r2SCAN predicts that Y2WMoGe2C in Cm (-3% uniaxial strain along [001]) has an average volume per atom of 17.9 Å3/atom. r2SCAN gives Na₂Cd₂PSb in #160 an average volume per atom of 24.7 Å3/atom. PBEsol predicts that V2GaC in R-3m has a N(E) within ~0.2 eV of EF of 0.606 states/eV per atom and an average vF of 3.201 10⁵ m/s. r2SCAN gives NaCuIn2Se4 in Ama2 an average volume per atom of 27.5 Å3/atom. PBEsol+DMFT gives Nb₂Ge in #140 a maximum PM-phase persistent d-shell moment of 0.133 μB, a highest instantaneous on-site magnetic moment of the d electrons of 1.736 μB and a mass enhancement factor of 1.107. PBEsol+U gives K₂NaUI₆ in #225 a net magnetic moment μ of 0.30 μ_B/atom. r2SCAN predicts that BeZn₃TeS₃ in #160 (ordered Cm structure with 50% unlike-atom pairs) has a median energy of optical excitations of 6.337 eV and an energy difference ΔE with respect to the R3m ordered configuration of 0.000 meV per atom. PBEsol predicts that Au₂ZnSiS₄ in #82 has an E_form of -0.36 eV atom⁻¹. r2SCAN gives Cs₂IrCl₂Br₄ in #139 a N(E) within ~0.2 eV of EF of 0.704 states/eV per atom, a spin polarization near the Fermi level of -94.77 % and a largest on-site spin moment of 0.607 μB. HSE06 gives Ga₄Al₂N₅P in #8 (P = 4 GPa) a strong-absorption onset (α = 10 μm⁻¹) of 4.284 eV, a reflectance at 589 nm of 17.54 %, a RI at 589 nm of 2.442, an imaginary refractive index (589 nm) of 0.005, a RI at 193 nm of 3.016 and an imaginary refractive index (193 nm) of 1.134. HSE06+D3(BJ) gives C₂₂H₁₂N₂O₂S in #2 (P = 2 GPa) a calculated E_gap of 1.29 eV. MS-B86bl predicts that Fe5B2Pb in I4/mcm has a N(E) within ~0.4 eV of EF of 0.693 states/eV per atom, a spin polarization near the Fermi level of -33.56 % and a largest on-site spin moment of 2.216 μB.